{"formula": "clean Mo(110) surface", "case": "MoO2Cl2 adsorbed on a full inhibitor layer of trichloro(propyl)silane (bound by Si(nPr)Cl3 → SiC3H7* + 3 Cl*; 2.0 per nm²), 1.54 nm² supercell", "xc": "r2SCAN+rVV10", "remark": "it binds more strongly between the inhibitors", "shortest molybdenum–chlorine distance, from the molecule to an inhibitor [Å]": 3.69, "height of the precursor's Mo relative to the undisturbed layer's topmost non-H atom [Å]": -0.4, "sum of the Bader net atomic charges over the adsorbed molecule [e]": -0.19}